Simulation summary

L21 Co2FeAl, biaxially strained by +1.6% in the (110) plane
functional: PET-OMat-S (machine-learned potential)
strain energy: 7.011 meV/atom
average of the two in-plane principal stresses (tension taken as positive): 5.893 GPa

CrRh2Pb (I4/mmm), +2% biaxial strain in the (001) plane
functional: PET-OMat-S (machine-learned potential)
strain energy: 4.486 meV/atom
average of the two in-plane principal stresses (tension taken as positive): 2.088 GPa

ordered In0.5Al0.5Cl3 (C2), +1.5% [100] uniaxial strain
functional: PET-MAD-S 1.6+D3(BJ) (machine-learned potential)
strain energy: 0.845 meV/atom
applied uniaxial stress (σ > 0 for tension): 0.732 GPa

Mg3Au2Zn (Cmmm), -2% uniaxial strain along [010]
functional: PBEsol
strain energy: 1.971 meV/atom
applied uniaxial stress (σ > 0 for tension): -1.683 GPa

USbAsO6, atomically thin sheet, biaxial in-plane strain ε = +2%
functional: PET-OMat-S (machine-learned potential)
strain energy: 4.328 meV/atom
average in-plane stress (tensile positive): 1.088 N/m

Y2Zr2O7 (Fd-3m), uniaxial ε_[001] = +3.6%, ε⊥ = 0
functional: r2SCAN
strain energy: 15.74 meV/atom
applied uniaxial stress (σ > 0 for tension): 10.84 GPa

HfSi4C4Sn (Cm), -1.5% biaxial strain in the (001) plane
functional: r2SCAN
strain energy: 6.183 meV/atom
average of the two in-plane principal stresses (tension taken as positive): -4.759 GPa

B5PAs3Sb (R3m), biaxially strained by +1% in the (10-10) plane
functional: r2SCAN
strain energy: 2.967 meV/atom
average of the two in-plane principal stresses (tension taken as positive): 3.374 GPa